First-principles data

When the aqueous cleavage of the Si-N bond of Si(NHSiH3)2(OH)-NHSiH3 (a cluster model of silicon nitride) by water (helped by NH4⁺) (1 M etchant, 3 more waters treated explicitly, associative channel) is calculated with r²SCAN-D4/SMD//B3LYP-D4 (remark: this method missed its lab check; the change with temperature is unreliable; ωB97M-V's Si-N barriers are far below those from measured etch rates), the log10 of the Eyring rate per bond in s⁻¹ (80 °C, 1 mol/L of etchant) is -1.5.
When the cleavage of the Ti–O bond by aqueous Cl⁻ in the Ti(OH)3-OTi(OH)3 cluster model of TiO2 (3 additional explicit waters, etchant concentration 1 mol/L, via initial coordination of the entering group to the metal) is calculated with LC-ωPBE-D3(BJ)/SMD//B3LYP-D4 (remark: this method missed its lab check; the change with temperature is unreliable; the metal has fewer neighbors than in many solids, so may react far more easily than its film; the metal may hold too few waters; ωB97M-V's barriers on metals are below measured ones; forms with a further bridge, which can be much lower, were left out), the log10 of the Eyring rate per bond in s⁻¹ (80 °C, 1 mol/L of etchant) is 2.8.
When Si-N bond breaking by HF(aq) in SiCN modeled as a Si(OH)3-NHCH3 cluster (1 M etchant, 3 more waters treated explicitly, associative channel) is calculated with ωB97M-V/C-PCM//B3LYP-D4 (remark: this method missed its lab check; the change with temperature is unreliable; ωB97M-V's Si-N barriers are far below those from measured etch rates), the log10 of the Eyring rate per bond in s⁻¹ (80 °C, 1 mol/L of etchant) is 10.0.
When B–O bond cleavage in the borosilicate glass cluster model [B(OH)F2-OSiH3]⁻ by OH⁻ in aqueous solution (3 extra explicit H2O, [etchant] = 1 M, dissociative mechanism) is calculated with ωB97M-V/C-PCM//B3LYP-D4 (remark: this method missed its lab check; the change with temperature is unreliable; continuum solvation is poor at so high a charge), the log10 of the Eyring rate per bond in s⁻¹ (80 °C, 1 mol/L of etchant) is -2.8.
We ran r²SCAN-D4/SMD//B3LYP-D4 on the aqueous oxidation of the Ge-Ge bond of Ge(GeH3)F2-GeH3 (a cluster model of germanium) by H2O2 (3 further explicit waters, etchant at 1 mol/L, multistep oxidation) (remark: this method missed its lab check; the change with temperature is unreliable; ωB97M-V's barriers for Ge and SiGe are far above those from measured etch rates) and found that its log10 of the Eyring rate per bond in s⁻¹ (80 °C, 1 mol/L of etchant) is 1.0.
We ran PBE0-D3(BJ)/SMD//B3LYP-D4 on the aqueous cleavage of the Zr-N bond of ZrF3-NHZr(OH)3 (a cluster model of the oxidised surface of a nitride of Zr) by HF with H3O⁺ (3 further explicit waters, etchant at 1 mol/L, its parts already together, a path on which the metal first binds the new group) (remark: this method missed its lab check; the change with temperature is unreliable; the metal has fewer neighbors than in many solids, so may react far more easily than its film; the metal may hold too few waters; ωB97M-V's barriers on metals are below measured ones; forms with a further bridge, which can be much lower, were left out) and found that its log10 of the Eyring rate per bond in s⁻¹ (80 °C, 1 mol/L of preassociated etchant) is 4.1.
We ran r²SCAN-D4/SMD//B3LYP-D4 on the wet-etch step in which aqueous HF2⁻ breaks the Si-O bond of the SiO2 cluster model Si(OH)3-OSi(OH)3 (1 M etchant, 6 more waters treated explicitly, associative channel) (remark: this method missed its lab check; the change with temperature is unreliable) and found that its log10 of the Eyring rate per bond in s⁻¹ (80 °C, 1 mol/L of etchant) is 5.9.
When the HF-induced splitting of the Si–N bond in a water-solvated silicon nitride cluster (Si(NHSiH3)F2-NHSiH3) (1 M etchant, 3 more waters treated explicitly, associative channel) is calculated with ωB97M-V/C-PCM//B3LYP-D4 (remark: this method missed its lab check; the change with temperature is unreliable; ωB97M-V's Si-N barriers are far below those from measured etch rates), the log10 of the Eyring rate per bond in s⁻¹ (80 °C, 1 mol/L of etchant) is 4.2.
When the aqueous cleavage of the Sc-O bond of Sc(OH)2(H2O)-OSc(OH)2(H2O) (a cluster model of Sc2O3) by OH⁻ (3 further explicit waters, etchant at 1 mol/L, hydrolysis) is calculated with ωB97M-V/C-PCM//B3LYP-D4 (remark: this method missed its lab check; the change with temperature is unreliable; the metal has fewer neighbors than in many solids, so may react far more easily than its film; the metal may hold too few waters; ωB97M-V's barriers on metals are below measured ones; forms with a further bridge, which can be much lower, were left out), the log10 of the Eyring rate per bond in s⁻¹ (80 °C, 1 mol/L of etchant) is 4.9.
When Ti–N bond breaking by HF2⁻(aq) in the Ti(OH)3-NHTi(OH)3 cluster model of an oxidized Ti nitride surface (3 additional explicit waters, etchant concentration 1 mol/L, via initial coordination of the entering group to the metal) is calculated with LC-ωPBE-D3(BJ)/SMD//B3LYP-D4 (remark: this method missed its lab check; the change with temperature is unreliable; the metal has fewer neighbors than in many solids, so may react far more easily than its film; the metal may hold too few waters; ωB97M-V's barriers on metals are below measured ones; forms with a further bridge, which can be much lower, were left out), the log10 of the Eyring rate per bond in s⁻¹ (80 °C, 1 mol/L of etchant) is 6.4.
We ran LC-ωPBE-D3(BJ)/SMD//B3LYP-D4 on Si-Si bond cleavage in Si(SiH3)2(OH)-SiH3 (a cluster model of silicon) by NH3 in aqueous solution (3 additional explicit water molecules, 1 M etchant, direct pathway without adduct formation) (remark: this method missed its lab check; the change with temperature is unreliable) and found that its log10 of the Eyring rate per bond in s⁻¹ (80 °C, 1 mol/L of etchant) is -8.4.
When the aqueous cleavage of the Ge-Ge bond of Ge(OH)2-Ge on an edge of a ten-atom cage cut from germanium and capped with H, as on a (100) face (a cluster model of germanium) by HF (1 M etchant, 3 more waters treated explicitly, associative channel) is calculated with LC-ωPBE-D3(BJ)/SMD//B3LYP-D4 (remark: this method missed its lab check; the change with temperature is unreliable; ωB97M-V's barriers for Ge and SiGe are far above those from measured etch rates), the log10 of the Eyring rate per bond in s⁻¹ (80 °C, 1 mol/L of etchant) is -10.6.
We ran ωB97M-V/C-PCM//B3LYP-D4 on the aqueous oxidation of the Si-Si bond of Si(SiH3)(OH)2-SiH3 (a cluster model of silicon) by H2SO5 (3 further explicit waters, etchant at 1 mol/L, its parts already together, one-step oxidation) (remark: this method missed its lab check; the change with temperature is unreliable; B3LYP-D4 and ωB97M-V disagree, so the saddle may be misplaced) and found that its log10 of the Eyring rate per bond in s⁻¹ (80 °C, 1 mol/L of preassociated etchant) is -6.7 and its log10 of the Eyring rate per bond in s⁻¹ (130 °C, 1 mol/L of preassociated etchant) is -5.5.
When the aqueous cleavage of the Si-O bond of Si(OH)2-O in the ring Si(OH)2O(SiH2O)2 (a cluster model of strained SiO2) by H3PO4 (3 further explicit waters, etchant at 1 mol/L, associative path) is calculated with LC-ωPBE-D3(BJ)/SMD//B3LYP-D4 (remark: this method missed its lab check; the change with temperature is unreliable), the log10 of the Eyring rate per bond in s⁻¹ (80 °C, 1 mol/L of etchant) is 0.1 and the log10 of the Eyring rate per bond in s⁻¹ (160 °C, 1 mol/L of etchant) is 0.4.
We ran PBE0-D3(BJ)/SMD//B3LYP-D4 on the aqueous cleavage of the Ge-H bond of GeH(GeH3)2-H (a cluster model of germanium) by OH⁻ (6 further explicit waters, etchant at 1 mol/L, direct path with no adduct) (remark: this method missed its lab check; the change with temperature is unreliable; ωB97M-V's barriers for Ge and SiGe are far above those from measured etch rates) and found that its log10 of the Eyring rate per bond in s⁻¹ (80 °C, 1 mol/L of etchant) is -6.4.
When the aqueous cleavage of the Si-O bond of Si(OH)3-OH by two HF (associative mechanism, 3 additional explicit waters, preformed etchant complex at 1 mol/L) is calculated with ωB97M-V/C-PCM//B3LYP-D4 (remark: this method missed its lab check; the change with temperature is unreliable), the log10 of the Eyring rate per bond in s⁻¹ (80 °C, 1 mol/L of preassociated etchant) is 2.0.
We ran PBE0-D3(BJ)/SMD//B3LYP-D4 on the acetic acid-assisted cleavage of the Si-Si bond in the Si model cluster Si(SiH3)(OH)2-SiH3 by HF in water (associative mechanism, 3 additional explicit waters, preformed etchant complex at 1 mol/L) (remark: this method missed its lab check; the change with temperature is unreliable) and found that its log10 of the Eyring rate per bond in s⁻¹ (80 °C, 1 mol/L of preassociated etchant) is 1.2.
When Si(OSiH3)2(CH3)–OSiH3 + HF (aqueous Si–O cleavage, low-k organosilicate cluster model) (1 M etchant, 3 more waters treated explicitly, associative channel) is calculated with LC-ωPBE-D3(BJ)/SMD//B3LYP-D4 (remark: this method missed its lab check; the change with temperature is unreliable), the log10 of the Eyring rate per bond in s⁻¹ (80 °C, 1 mol/L of etchant) is 0.2.
We ran PBE0-D3(BJ)/SMD//B3LYP-D4 on the combined attack of H3PO4(aq) and H3O⁺(aq) that cleaves the Si–N bond in silicon nitride modeled as the cluster Si(NH2)2(OH)-NHSiH3 (associative mechanism, 3 additional explicit waters, preformed etchant complex at 1 mol/L) (remark: this method missed its lab check; the change with temperature is unreliable; probably overstates the barrier, as another protonated group would leave first; ωB97M-V's Si-N barriers are far below those from measured etch rates) and found that its log10 of the Eyring rate per bond in s⁻¹ (80 °C, 1 mol/L of preassociated etchant) is 5.6 and its log10 of the Eyring rate per bond in s⁻¹ (160 °C, 1 mol/L of preassociated etchant) is 7.2.
When the Si–N bond-breaking reaction of Si(NHSiH3)3-NH2 (a cluster representing silicon nitride) with F⁻ and NH4⁺ in water (associative mechanism, 3 additional explicit waters, preformed etchant complex at 1 mol/L) is calculated with LC-ωPBE-D3(BJ)/SMD//B3LYP-D4 (remark: this method missed its lab check; the change with temperature is unreliable; ωB97M-V's Si-N barriers are far below those from measured etch rates), the log10 of the Eyring rate per bond in s⁻¹ (80 °C, 1 mol/L of preassociated etchant) is 4.2.
We ran ωB97M-V/C-PCM//B3LYP-D4 on the wet-chemical oxidation of SiGe by aqueous peracetic acid as modeled at the Si-H bond of the Si(GeH3)F2-H cluster (3 more waters included explicitly, 1 mol dm⁻³ etchant, oxidation proceeds stepwise) (remark: this method missed its lab check; the change with temperature is unreliable) and found that its log10 of the Eyring rate per bond in s⁻¹ (80 °C, 1 mol/L of etchant) is -2.0.
When the aqueous cleavage of the Si-O bond of Si(OH)-O at a corner of the cage Si4O6, whose other corners bear H (a cluster model of SiO2) by F⁻ (1 M etchant, 3 more waters treated explicitly, associative channel) is calculated with PBE0-D3(BJ)/SMD//B3LYP-D4 (remark: this method missed its lab check; the change with temperature is unreliable), the log10 of the Eyring rate per bond in s⁻¹ (80 °C, 1 mol/L of etchant) is 5.5.
We ran LC-ωPBE-D3(BJ)/SMD//B3LYP-D4 on the aqueous cleavage of the Si-O bond of SiH-O at a corner of the cage Si4O6, whose other corners bear H (a cluster model of hydrogen silsesquioxane) by water (helped by H3PO4) (3 further explicit waters, etchant at 1 mol/L, associative path) (remark: this method missed its lab check; the change with temperature is unreliable; a lower path may exist) and found that its log10 of the Eyring rate per bond in s⁻¹ (80 °C, 1 mol/L of etchant) is 3.2 and its log10 of the Eyring rate per bond in s⁻¹ (160 °C, 1 mol/L of etchant) is 3.2.
We ran LC-ωPBE-D3(BJ)/SMD//B3LYP-D4 on the aqueous cleavage of the Si-N bond of Si(NH2)2-NH in the ring Si(NH2)2NH(SiH2NH) (a cluster model of silicon nitride) by water (extra explicit H2O: 3, medium: pure water, mechanism: associative) (remark: this method missed its lab check; the change with temperature is unreliable; ωB97M-V's Si-N barriers are far below those from measured etch rates) and found that its log10 of the Eyring rate per bond in s⁻¹ (80 °C, in pure water) is 1.2 and its log10 of the Eyring rate per bond in s⁻¹ (160 °C, in pure water) is 1.9.
We ran PBE0-D3(BJ)/SMD//B3LYP-D4 on the wet-etch step in which aqueous OH⁻ breaks the Sn-O bond of the SnO2 cluster model Sn(OH)2F-OSn(OH)3 (3 extra explicit H2O, [etchant] = 1 M, hydrolysis pathway) (remark: this method missed its lab check; the change with temperature is unreliable; the metal has fewer neighbors than in many solids, so may react far more easily than its film; the metal may hold too few waters; ωB97M-V's barriers on metals are below measured ones; forms with a further bridge, which can be much lower, were left out) and found that its log10 of the Eyring rate per bond in s⁻¹ (80 °C, 1 mol/L of etchant) is 6.4.
When H3O⁺-mediated hydrolysis of the Si–C bond of the SiC or SiCO model cluster Si(OH)3-CH2SiH3 in water (4 additional explicit water molecules, 1 M etchant, direct pathway without adduct formation) is calculated with PBE0-D3(BJ)/SMD//B3LYP-D4 (remark: this method missed its lab check; the change with temperature is unreliable; probably too high, as the hydronium must stay beside the bond), the log10 of the Eyring rate per bond in s⁻¹ (80 °C, 1 mol/L of etchant) is -11.2 and the log10 of the Eyring rate per bond in s⁻¹ (160 °C, 1 mol/L of etchant) is -8.6.
We ran LC-ωPBE-D3(BJ)/SMD//B3LYP-D4 on the aqueous cleavage of the Si-O bond of Si(OSi(OH)3)2F-OSi(OH)3 (a cluster model of SiO2) by HF with H3O⁺ (associative mechanism, 3 additional explicit waters, preformed etchant complex at 1 mol/L) (remark: this method missed its lab check; the change with temperature is unreliable) and found that its log10 of the Eyring rate per bond in s⁻¹ (80 °C, 1 mol/L of preassociated etchant) is 0.4.
When the aqueous cleavage of the Si-Ge bond of Si(OH)3-GeH3 (a cluster model of SiGe) by HF (3 further explicit waters, etchant at 1 mol/L, associative path) is calculated with ωB97M-V/C-PCM//B3LYP-D4 (remark: this method missed its lab check; the change with temperature is unreliable; ωB97M-V's barriers for Ge and SiGe are far above those from measured etch rates), the log10 of the Eyring rate per bond in s⁻¹ (80 °C, 1 mol/L of etchant) is 1.9.
We ran LC-ωPBE-D3(BJ)/SMD//B3LYP-D4 on the cleavage of the Ga–N bond by aqueous F⁻ in the Ga(OH)2(H2O)-NHGa(OH)2(H2O) cluster model of GaN (3 additional explicit waters, etchant concentration 1 mol/L, via initial coordination of the entering group to the metal) (remark: this method missed its lab check; the change with temperature is unreliable; the metal has fewer neighbors than in many solids, so may react far more easily than its film; the metal may hold too few waters; ωB97M-V's barriers on metals are below measured ones; forms with a further bridge, which can be much lower, were left out) and found that its log10 of the Eyring rate per bond in s⁻¹ (80 °C, 1 mol/L of etchant) is 3.8.
We ran LC-ωPBE-D3(BJ)/SMD//B3LYP-D4 on Zr-O bond breaking by HF(aq) plus H3O⁺(aq) in ZrO2 modeled as a Zr(OH)3-OZr(OH)3 cluster (3 extra explicit H2O, [preassociated etchant] = 1 M, via initial coordination of the entering group to the metal) (remark: this method missed its lab check; the change with temperature is unreliable; the metal has fewer neighbors than in many solids, so may react far more easily than its film; the metal may hold too few waters; ωB97M-V's barriers on metals are below measured ones; forms with a further bridge, which can be much lower, were left out) and found that its log10 of the Eyring rate per bond in s⁻¹ (80 °C, 1 mol/L of preassociated etchant) is 5.6.
We ran LC-ωPBE-D3(BJ)/SMD//B3LYP-D4 on the aqueous cleavage of the Ga-O bond of [Ga(H2O)5-OH2]³⁺ by water (3 further explicit waters, in pure water, water exchange) (remark: this method missed its lab check; the change with temperature is unreliable; continuum solvation is poor at so high a charge; ωB97M-V's barriers on metals are below measured ones) and found that its log10 of the Eyring rate per bond in s⁻¹ (80 °C, in pure water) is 5.7 and its log10 of the Eyring rate per bond in s⁻¹ (160 °C, in pure water) is 7.0.
When the aqueous cleavage of the Si-O bond of Si(OH)F2-OSiH3 (a cluster model of SiO2) by OH⁻ with N(CH3)4⁺ (3 further explicit waters, etchant at 1 mol/L, its parts already together, associative path) is calculated with r²SCAN-D4/SMD//B3LYP-D4 (remark: this method missed its lab check; the change with temperature is unreliable), the log10 of the Eyring rate per bond in s⁻¹ (80 °C, 1 mol/L of preassociated etchant) is 5.3.